{"compound": "PbCdAsSb", "space_group": "Cm", "method": "HSE06", "density of states within about 0.4 eV of the Fermi level [states/eV per atom]": 0.086}
{"compound": "SnGaAlAgBa", "space_group": "C2", "method": "PBEsol", "density of states within about 0.4 eV of the Fermi level [states/eV per atom]": 0.372, "energy of mixing from BaAgAlGa2 and BaAgAlSn2 in the Imm2 structure [meV/atom]": -11.85}
{"compound": "Ga5ZnO8", "space_group": "I-4m2", "method": "SOGGA", "density of states within about 0.4 eV of the Fermi level [states/eV per atom]": 0.079}
{"compound": "Pt5PdGe2Si", "space_group": "Cm", "system": "neutral Pt vacancy (site 1 of 3), 27-atom cell", "method": "r2SCAN+D3(BJ)", "density of states within about 0.4 eV of the Fermi level [states/eV per atom]": 0.213}
{"compound": "ZnNb4Si", "space_group": "P4/mcc", "system": "neutral zinc-on-silicon antisite, 24-atom cell", "method": "r2SCAN+D3(BJ)", "density of states within about 0.4 eV of the Fermi level [states/eV per atom]": 0.647}
{"compound": "SnMo2Se6", "space_group": "Cm", "system": "neutral selenium-on-molybdenum antisite (site 2 of 2), 27-atom cell", "method": "BEEF-vdW", "remark": "doubtful: the cells may differ in a second way, such as a distortion that only some of them made, so their differences needn't come from the stated change", "density of states within about 0.4 eV of the Fermi level [states/eV per atom]": 0.338}
{"compound": "CuO", "space_group": "P42/mmc", "method": "r2SCAN", "remark": "doubtful: a missing or small moment may come from starting with too little spin, or none", "density of states within about 0.4 eV of the Fermi level [states/eV per atom]": 0.568}
{"compound": "TaMoN", "space_group": "P4/nmm", "system": "La substituting for Ta, 25% La", "method": "SCAN+rVV10", "density of states within about 0.4 eV of the Fermi level [states/eV per atom]": 0.314}
{"compound": "Ca2Pt3InGa4", "space_group": "C222", "system": "Zn substituting for Ga (site 1 of 3), 1 in 12", "method": "PBEsol", "density of states within about 0.4 eV of the Fermi level [states/eV per atom]": 0.440}
{"compound": "NiCuCo10", "space_group": "Cm", "method": "WC", "density of states within about 0.4 eV of the Fermi level [states/eV per atom]": 1.002, "spin polarisation near the Fermi level [%]": -53.32, "largest spin moment on one atom [μB]": 1.653}
{"compound": "W3TiN4", "space_group": "Imm2", "system": "neutral tungsten vacancy (site 1 of 2), 32-atom cell", "method": "optB88-vdW", "density of states within about 0.4 eV of the Fermi level [states/eV per atom]": 0.257}
{"compound": "Ti4MgS8", "space_group": "R-3m", "system": "chlorine dopant on a sulfur site (3-fold site), 1 in 32", "method": "r2SCAN", "density of states within about 0.4 eV of the Fermi level [states/eV per atom]": 0.501}